{"formula": "palladium silicide", "sg": "#189", "case": "hydrogen in an interstitial position, other low-energy H position, 3 Pd + 1 Si coordination, distance to nearest ideal Pd site 1.66 Å", "xc": "r2SCAN meta-GGA", "remark": "not checked against measurements", "energy relative to the most stable r2SCAN site (H with 4 Pd neighbors) excluding zero-point energy [eV]": 0.04}
{"formula": "TiAlN2", "sg": "I41/amd", "case": "interstitial H, another low site, H next to 1 N, 1.00 Å from the nearest ideal N site", "xc": "PBEsol on rescaled r2SCAN geometries", "remark": "not checked against measurements", "relative energy (above r2SCAN's most stable site, which has H next to 2 Ti and 4 N and 2 Al; without zero-point energy) [eV]": 0.12}
{"formula": "W", "sg": "Pm-3n", "case": "interstitial H, another low site, H next to 4 W, 1.75 Å from the nearest ideal W site", "xc": "r2SCAN+rVV10 on rescaled r2SCAN geometries", "remark": "not checked against measurements", "energy relative to the most stable r2SCAN site (H with 4 W neighbors) excluding zero-point energy [eV]": 0.09}
{"formula": "ditantalum nitride", "sg": "#162", "case": "chlorine in an interstitial position, other low-energy Cl position, 6 Ta + 8 N coordination, distance to nearest ideal Ta site 2.16 Å", "xc": "RPBE on rescaled r2SCAN geometries", "remark": "not checked against measurements; the lowest interstitial has a host atom off its site, which may take a high barrier to reach", "relative energy E_rel with respect to the site most favoured by r2SCAN (Cl with 6 Ta and 1 N neighbours, host N pushed off its lattice site, no zero-point correction) [eV]": 0.17}
{"formula": "TiSi2", "sg": "Fddd", "case": "interstitial F, another low site, F next to 2 Si and 1 Ti, host Si displaced off the lattice sites, 1.14 Å from the nearest ideal Si site", "xc": "r2SCAN+rVV10 on rescaled r2SCAN geometries", "remark": "not checked against measurements", "relative energy (above r2SCAN's most stable site, which has F next to 1 Si and 2 Ti, host Si displaced off the lattice sites; without zero-point energy) [eV]": -0.01}
{"formula": "ruthenium monosilicide", "sg": "#221", "case": "oxygen in an interstitial position, other low-energy O position, 2 Si + 2 Ru coordination, distance to nearest ideal Si site 1.60 Å", "xc": "PBEsol on rescaled r2SCAN geometries", "remark": "not checked against measurements", "energy relative to the most stable r2SCAN site (O with 2 Si neighbors) excluding zero-point energy [eV]": -0.14}
{"formula": "TiAl3", "sg": "I4/mmm", "case": "interstitial B, another low site, B next to 4 Al and 2 Ti, 1.91 Å from the nearest ideal Ti site", "xc": "r2SCAN+rVV10 on rescaled r2SCAN geometries", "remark": "not checked against measurements", "energy relative to the most stable r2SCAN site (B with 5 Al and 1 Ti neighbors) excluding zero-point energy [eV]": 0.05}
{"formula": "Mo3Al", "sg": "#223", "case": "fluorine in an interstitial position, other low-energy F position, 1 Al + 3 Mo coordination, distance to nearest ideal Al site 1.47 Å", "xc": "r2SCAN+rVV10 on rescaled r2SCAN geometries", "remark": "not checked against measurements", "energy relative to the most stable r2SCAN site (F with 1 Al and 3 Mo neighbors) excluding zero-point energy [eV]": 0.07}
{"formula": "zirconium disilicide", "sg": "#63", "case": "hydrogen in an interstitial position, other low-energy H position, 1 Si + 2 Zr coordination, distance to nearest ideal Si site 1.47 Å", "xc": "PBEsol on rescaled r2SCAN geometries", "remark": "not checked against measurements", "energy relative to the most stable r2SCAN site (H with 2 Si and 2 Zr neighbors) excluding zero-point energy [eV]": 0.05}
{"formula": "Ni2Si", "sg": "Pnma", "case": "interstitial H, another low site, H next to 3 Ni and 2 Si, 1.58 Å from the nearest ideal Ni site", "xc": "RPBE on rescaled r2SCAN geometries", "remark": "not checked against measurements", "energy relative to the most stable r2SCAN site (H with 5 Ni and 1 Si neighbors) excluding zero-point energy [eV]": 0.16}
{"formula": "IrSi", "sg": "Pnma", "case": "interstitial H, another low site, H next to 3 Ir and 2 Si, 1.75 Å from the nearest ideal Ir site", "xc": "RPBE on rescaled r2SCAN geometries", "remark": "not checked against measurements", "energy relative to the most stable r2SCAN site (H with 2 Ir and 2 Si neighbors) excluding zero-point energy [eV]": 0.02}
{"formula": "tantalum disilicide", "sg": "#180", "case": "fluorine in an interstitial position, other low-energy F position, 2 Si + 1 Ta coordination, distance to nearest ideal Si site 1.16 Å", "xc": "r2SCAN+rVV10 on rescaled r2SCAN geometries", "remark": "not checked against measurements", "energy relative to the most stable r2SCAN site (F with 1 Si and 2 Ta neighbors) excluding zero-point energy [eV]": 0.15}
{"formula": "TaN", "sg": "P-62m", "case": "interstitial Cl, another low site, Cl takes a site of N and pushes that atom out, Cl next to 5 Ta and 6 N, host N displaced off the lattice sites, 0.16 Å from the nearest ideal N site", "xc": "PBEsol on rescaled r2SCAN geometries", "remark": "not checked against measurements; the small cell strains the interstitial, raising its energy", "relative energy E_rel with respect to the site most favoured by r2SCAN (Cl with 5 Ta and 3 N neighbours, host N pushed off its lattice site, no zero-point correction) [eV]": 0.05}
{"formula": "nickel monoaluminide", "sg": "#221", "case": "sulfur in an interstitial position, another low-energy site, S coordinated by 4 Ni and 2 Al, 1.51 Å from the closest ideal Al lattice site", "xc": "RPBE on rescaled r2SCAN geometries", "remark": "not checked against measurements", "energy relative to the most stable r2SCAN site (S with 4 Ni and 2 Al neighbors) excluding zero-point energy [eV]": 0.02}
{"formula": "Nb2N", "sg": "P-31m", "case": "interstitial H, another low site, H next to 6 Nb and 2 N, 2.17 Å from the nearest ideal Nb site", "xc": "PBEsol on rescaled r2SCAN geometries", "remark": "not checked against measurements", "energy relative to the most stable r2SCAN site (H with 6 Nb and 2 N neighbors) excluding zero-point energy [eV]": 0.04}
{"formula": "cobalt", "sg": "#225", "case": "fluorine in an interstitial position, FM, other low-energy site, F–Co CN = 6, distance to nearest ideal Co site = 1.78 Å", "xc": "PBEsol on rescaled RPBE geometries", "remark": "not checked against measurements", "relative energy (above RPBE's most stable site, which has F next to 4 Co; without zero-point energy) [eV]": 0.08}
{"formula": "nickel", "sg": "#225", "case": "hydrogen in an interstitial position, FM, other low-energy site, H–Ni CN = 4, distance to nearest ideal Ni site = 1.54 Å", "xc": "RPBE", "remark": "not checked against measurements", "relative energy (above RPBE's most stable site, which has H next to 6 Ni; without zero-point energy) [eV]": 0.24}
{"formula": "tantalum hemicarbide", "sg": "#164", "case": "hydrogen in an interstitial position, other low-energy H position, 6 Ta + 2 C coordination, distance to nearest ideal Ta site 2.17 Å", "xc": "RPBE on rescaled r2SCAN geometries", "remark": "not checked against measurements", "energy relative to the most stable r2SCAN site (H with 4 Ta neighbors) excluding zero-point energy [eV]": 0.10}
{"formula": "ditungsten carbide", "sg": "#162", "case": "hydrogen in an interstitial position, other low-energy geometry: H_C with the ejected host C off-lattice, H–W coordination number 6, H offset 0.42 Å from the nearest ideal C site", "xc": "r2SCAN+rVV10 on rescaled r2SCAN geometries", "remark": "not checked against measurements", "energy relative to the most stable r2SCAN site (H with 6 W and 2 C neighbors) excluding zero-point energy [eV]": 0.26}
{"formula": "molybdenum mononitride", "sg": "#62", "case": "hydrogen in an interstitial position, other low-energy H position, 3 Mo + 4 N coordination, distance to nearest ideal Mo site 1.73 Å", "xc": "PBEsol on rescaled r2SCAN geometries", "remark": "not checked against measurements", "energy relative to the most stable r2SCAN site (H with 3 Mo and 4 N neighbors) excluding zero-point energy [eV]": -0.03}
{"formula": "Ti2AlN", "sg": "#194", "case": "hydrogen in an interstitial position, other low-energy H position, 3 Al + 2 Ti coordination, distance to nearest ideal Al site 1.72 Å", "xc": "PBEsol on rescaled r2SCAN geometries", "remark": "not checked against measurements", "energy relative to the most stable r2SCAN site (H with 1 Al and 3 Ti neighbors) excluding zero-point energy [eV]": 0.16}
{"formula": "Cu", "sg": "Fm-3m", "case": "interstitial F, another low site, F next to 4 Cu, 1.55 Å from the nearest ideal Cu site", "xc": "RPBE on rescaled r2SCAN geometries", "remark": "not checked against measurements", "energy relative to the most stable r2SCAN site (F with 6 Cu neighbors) excluding zero-point energy [eV]": -0.02}
{"formula": "trinickel aluminide", "sg": "#221", "case": "chlorine in an interstitial position, another low site, Cl next to 6 Ni, host Ni displaced off the lattice sites, 1.21 Å from the nearest ideal Ni site", "xc": "PBEsol on rescaled r2SCAN geometries", "remark": "not checked against measurements; run without spin, though r2SCAN would give the crystal moments; the small cell strains the interstitial, raising its energy", "energy relative to the most stable r2SCAN site (Cl with 6 Ni neighbors) excluding zero-point energy [eV]": 0.01}
{"formula": "Rh", "sg": "Fm-3m", "case": "interstitial He, another low site, He next to 4 Rh, 1.65 Å from the nearest ideal Rh site", "xc": "PBEsol on rescaled r2SCAN geometries", "remark": "not checked against measurements", "energy relative to the most stable r2SCAN site (He with 6 Rh neighbors) excluding zero-point energy [eV]": 0.21}
{"formula": "zirconium", "sg": "#194", "case": "hydrogen in an interstitial position, alternative low-energy site, H coordinated by 6 Zr, 2.27 Å from the nearest ideal Zr position", "xc": "PBEsol on rescaled r2SCAN geometries", "remark": "not checked against measurements", "energy relative to the most stable r2SCAN site (H with 4 Zr neighbors) excluding zero-point energy [eV]": 0.01}
{"formula": "V2AlC", "sg": "P63/mmc", "case": "interstitial H, another low site, H next to 3 Al and 2 V, 1.67 Å from the nearest ideal Al site", "xc": "PBEsol on rescaled r2SCAN geometries", "remark": "not checked against measurements", "relative energy (above r2SCAN's most stable site, which has H next to 3 V and 3 Al and 1 C; without zero-point energy) [eV]": 0.30}
{"formula": "platinum dialuminide", "sg": "#225", "case": "chlorine in an interstitial position, alternative low-energy site, Cl coordinated by 2 Al and 2 Pt, 1.57 Å from the nearest ideal Al position, with host Al displaced off-lattice", "xc": "PBEsol on rescaled r2SCAN geometries", "remark": "not checked against measurements; a lower, broken-up form of the interstitial isn't counted", "relative energy E_rel with respect to the site most favoured by r2SCAN (Cl with 3 Pt and 4 Al neighbours, host Al pushed off its lattice site, no zero-point correction) [eV]": 0.24}
{"formula": "silver", "sg": "#225", "case": "hydrogen in an interstitial position, alternative low-energy site, H coordinated by 4 Ag, 1.78 Å from the nearest ideal Ag position", "xc": "RPBE on rescaled r2SCAN geometries", "remark": "not checked against measurements", "energy relative to the most stable r2SCAN site (H with 6 Ag neighbors) excluding zero-point energy [eV]": 0.02}
{"formula": "scandium trialuminide", "sg": "#221", "case": "hydrogen in an interstitial position, other low-energy H position, 3 Al + 1 Sc coordination, distance to nearest ideal Al site 1.72 Å", "xc": "r2SCAN meta-GGA", "remark": "not checked against measurements", "energy relative to the most stable r2SCAN site (H with 2 Al and 2 Sc neighbors) excluding zero-point energy [eV]": 0.00}
{"formula": "copper dialuminide", "sg": "#140", "case": "hydrogen in an interstitial position, alternative low-energy site, H coordinated by 2 Al, 1.40 Å from the nearest ideal Al position", "xc": "r2SCAN meta-GGA", "remark": "not checked against measurements", "energy relative to the most stable r2SCAN site (H with 2 Al neighbors) excluding zero-point energy [eV]": 0.00}